Boltzmann equation in r²SCAN gives Mg1 Ni1 Ti1 (P4/nmm, #129) (temperature: 300) a mean width of the phonons, as a share of their frequency, at 300 K by the Boltzmann equation in r2SCAN of 1.40 % and a share of the lattice thermal conductivity that is tunnelling between modes at 300 K by the Boltzmann equation in r2SCAN of 4.00 %.

Boltzmann equation in r²SCAN gives C1 P1 V3 (Cmcm, #63) (temperature: 300) a mean width of the phonons, as a share of their frequency, at 300 K by the Boltzmann equation in r2SCAN of 0.82 % and a share of the lattice thermal conductivity that is tunnelling between modes at 300 K by the Boltzmann equation in r2SCAN of 1.30 %.